DFT results

When Sr3Nb4O12 (Im-3) is calculated with r²SCAN, the rigidity modulus is 106 GPa and the E-modulus is 266 GPa.
We ran GGA-PBEsol on a (211)-oriented Co2Be surface (I4/mcm) and found that its γ_surf is 2.80 J m⁻².
We ran r2SCAN+rVV10 on Cr2SnTe5 (P21/m) and found that its average volume per atom is 28.3 Å^3/atom.
We ran r²SCAN on TaMoCo4ZnGa (P4/mmm) and found that its average volume per atom is 12.6 Å^3/atom.
As measured, Ca2Si (Pnma) has a band gap of 0.9 eV (298 K). We ran HSE06 on orthorhombic Ca2Si (Pnma) and found that its calculated smallest valence-to-conduction band separation at the same k-point is 0.67 eV.
When the (011) surface of MnP-type PtGe (Pnma) is calculated with GGA-PBEsol, the γ_surf is 1.09 J m⁻².
When NiPtS2 (P42/m) is calculated with r2SCAN+rVV10, the mass density is 8.41 g/cm3, the energy relative to competing phases is 23 meV atom⁻¹ and the E_coh per atom is 4.79 eV atom⁻¹.
We ran HSE06 on Ba4Ca3MgSi4 (Pm) and found that its calculated energy band gap is 0.59 eV.
When BiVO4 (C2) is calculated with r²SCAN, the formation energy is -2.06 eV atom⁻¹.
When AlW3N5 (Pmn21) is calculated with r²SCAN (remark: with spin-orbit coupling), the energy relative to competing phases is 41 meV atom⁻¹.
We ran r²SCAN on ordered Sr0.5Ca0.5AuAs (Pmma) and found that its bulk modulus is 66 GPa.
We ran a test of r2SCAN's magnetic order (no splitting calculated) on Ca2HfRuO6 (Cc) (remark: not an altermagnet) and found that its HSE06-calculated average altermagnetic (AM) splitting of opposite-spin bands is 0.000 eV.
We ran r²SCAN on VRu2B (P21/c) (remark: the magnetic order is undecided) and found that its magnetic moment is 0.00 μB per atom.
We ran r2SCAN+rVV10 on Ti3AuSb5 (P4/mmm) and found that its formation energy is -0.17 eV atom⁻¹.
We ran r2SCAN+rVV10 on ScSn3Bi5 (P1) and found that its average volume per atom is 31.0 Å^3/atom.
When CuPtS2 (C2/m) is calculated with r2SCAN+rVV10, the mass density is 7.72 g/cm3, the energy relative to competing phases is 154 meV atom⁻¹, the E_coh per atom is 4.35 eV atom⁻¹ and the density of states at the Fermi level is 0.06 per eV per atom.
We ran r²SCAN on SrTiInSi2 (Cmcm) and found that its calculated energy band gap is 0.00 eV.
When InW2N5 (Cccm) is calculated with r²SCAN, the magnetic moment is 0.00 μB per atom.
We ran r2SCAN+rVV10 on B5AsN4 (P1) and found that its magnetic moment is 0.00 μB per atom.
We ran r2SCAN+rVV10 on Bi2Te (P-3m1) and found that its average volume per atom is 35.0 Å^3/atom.
When Sc2ReOs4IrB2 (P4/mbm) (plane: (0 0 1), along: 1 0 0) is calculated with r²SCAN, the ideal strength τ_max for (001)[100] shear is 24.9 GPa and the shear strain at peak stress is 19 %.
We ran r2SCAN+U on CaNiO2 (Fd-3m) and found that its magnetic moment is 0.50 μB per atom.
When Be4NiO5 (R3m) is calculated with r²SCAN, the mass density is 3.90 g/cm3, the energy relative to competing phases is 99 meV atom⁻¹ and the E_coh per atom is 5.92 eV atom⁻¹.
We ran r2SCAN+U on Y2Mn2O5 (Pnnm) and found that its maximum magnetic moment on an individual atom is 4.08 μ_B, its magnetization is 0.00 T and its energy advantage of parallel spin alignment over the best alternative arrangement is -49 meV per magnetic atom.
When CaSeO4 (I41/a) is calculated with HSE06, the calculated smallest valence-to-conduction band separation at the same k-point is 5.83 eV and the calculated fundamental gap including spin–orbit effects is 5.78 eV.
We ran r2SCAN+U on Co5O4(AsO4) (F-43m) and found that its mass density is 5.64 g/cm3 and its energy relative to competing phases is 85 meV atom⁻¹.
As measured, NiS2 (Pa-3) has an ordered moment of 1.17 μB (for Ni). We ran r2SCAN+rVV10 on cubic NiS2 and found that its maximum magnetic moment on an individual atom is 1.28 μ_B, its magnetization is 0.00 T and its energy advantage of parallel spin alignment over the best alternative arrangement is -92 meV per magnetic atom.
When ordered Ba0.5Ca0.5SnGe (P-3m1) is calculated with r²SCAN, the mass density is 5.31 g/cm3, the energy relative to competing phases is 69 meV atom⁻¹, the E_coh per atom is 3.63 eV atom⁻¹ and the density of states at the Fermi level is 0.07 per eV per atom.
We ran r2SCAN+rVV10 on rutile HfO2 and found that its magnetic moment is 0.00 μB per atom.
When HgAuTe2 (P21/c) is calculated with r2SCAN+rVV10, the relative energy of the chalcopyrite phase is 63 meV atom⁻¹.
When PtSiO4 (P-1) is calculated with r²SCAN, the magnetic moment is 0.00 μB per atom.
We ran r²SCAN on Mg4VO5 (R-3m) and found that its bulk modulus is 168 GPa.